| compound | symmetry | case | theory | remark | result |
|---|---|---|---|---|---|
| sodium- and indium-codoped wurtzite ZnO, with 25% and 25% of cation sites occupied, respectively | - | stress-free, one quasi-random Zn24Na12In12O48 cell, uniform polarization reversal through the layered hexagonal structure | PBEsol | not checked against measurements | polarization switching barrier 26.5 meV per formula unit; total energy change on polarization reversal with the dopant configuration frozen -4.8 meV per formula unit |
| pristine monoclinic HfO2(-111) | - | Cl atom (bonded to Cl, and to Hf of the surface) of intact adsorbed Cl2, coverage 0.76 per nm² | PBEsol ΔSCF on r2SCAN+rVV10 geometries | its lab check passed, but had no case like this; at best metastable, as a reacted form is lower; less sure, as electrons probably drifted into a level that the hole pulls down | Cl 2p3/2 core ionization energy (relative to the vacuum level of the surface with no adsorbate, calibrated using one experimental peak) 206.29 eV |
| MoC | P-6m2 | vacancy-assisted La migration, on Mo's site, paired with a vacancy of Mo | PBEsol on r2SCAN geometries | not checked against measurements; activation energies built on it missed their lab check | barrier to long-range 3D migration 4.73 eV; highest transition-state energy among the impurity hops, referenced to the ground-state impurity–vacancy complex 0.70 eV |
| the reaction SiF2N(CH3)2* → SiFN(CH3)2* + F* on Ni/Si-terminated NiSi(010) (axes b < a < c) | - | - | harmonic transition-state theory on rev-vdW-DF2 | this method missed its lab check on barriers | log10 of the forward rate constant in s⁻¹ at 200 °C 7.7; log10 of the forward rate constant in s⁻¹ at 300 °C 8.6; log10 of the forward rate constant in s⁻¹ at 400 °C 9.2; log10 of the reverse rate constant in s⁻¹ at 300 °C, per site at unit coverages 4.4 |